When PrBr3 (P63/m) is measured, the density is 5.28 g/cm³ (hexagonal, 298 K). When PrBr3 (P63/m) is calculated with r2SCAN+rVV10, the density ρ is 5.22 g/cm3 and the formation energy with respect to competing phases is -248 meV atom⁻¹.